Computed values

Q: What does r2SCAN+rVV10 give for MeOH adsorbed on diamond(100)-(2×1), with one H on each dimer atom (intact molecule, surface coverage 0.99 nm^-2) (remark: not checked against measurements)?
A: The energy of adsorption, negative when adsorption is favorable is -0.22 eV.

Task: estimate the r2SCAN+rVV10 with HSE06 band edges result for Co_i in cadmoselite (cadmium(II) selenide) (remark: a lower state may be missing; spin-orbit coupling matters here, and is left out; less sure for a partly filled d or f shell).
Answer: (2+/+) thermodynamic transition level above the valence band edge 0.61 eV and (2+/+) thermodynamic transition level below the conduction band edge 0.98 eV

Q: What does PBE0-D3(BJ)//ωB97X-D3(BJ) give for the ionizing collision of an electron with a free GeCl2Br molecule producing GeCl2 + Br⁺ + 2e (remark: not checked against measurements)?
A: The thermodynamic energy threshold E_thr at 0 K is 13.26 eV.

Task: estimate the ωB97M(2)//PBE0-D3(BJ) result for the gas-phase reaction Si(nBu)Cl3 → SiHCl3 + C4H8 (C4H8: 1-butene) (remark: not checked against measurements).
Answer: single-step enthalpy barrier at 298 K 322.4 kJ/mol

Q: What does scalar-relativistic LDA give for an isolated pair of neutral Be and Mg atoms (lowest electronic state found, relative to the separate atoms) (remark: not checked against measurements)?
A: The interaction energy at a separation of 2 Å is 1.081 eV, the interaction energy at a separation of 2.2 Å is 0.307 eV, the interaction energy at a separation of 2.4 Å is -0.092 eV and the interaction energy at a separation of 2.6 Å is -0.275 eV.

Q: What does DFT (PBEsol) give for the band of the O-H stretch of weakly hydrogen-bonded OH bonded to Hf (one mode per cell) at the reacting site after the step Mo(CO)6 → Mo(CO)5* + CO on hydroxylated monoclinic HfO2(-111), with 2.3 terminal OH and 2.3 bridging OH per nm² (1.3 nm² cell) (remark: such values missed their lab check in r2SCAN+rVV10; the product may have lower forms)?
A: The band position (harmonic approximation) is 3682 cm^-1.

Task: estimate the r2SCAN+rVV10 result for Pca2_1 ZrO2:(La,Ga) with 3.12% La and 3.12% Ga on the cation sublattice and 1.56% charge-compensating V_O on the O sublattice (fully relaxed, one Zr30LaGaO63 special quasirandom structure (SQS), single-domain, x_1 along the long axis and x_3 along P, with P referenced to fluorite).
Answer: clamped-ion contribution to the piezoelectric constant e33 0.57 C/m2, e33, ionic part -2.39 C/m2 and clamped-ion component C33 of the elastic tensor 404 GPa

Q: What does ωB97X-D3(BJ) give for gaseous MoFCl (name: chlorofluoromolybdenum)?
A: The ZPE is 0.072 eV.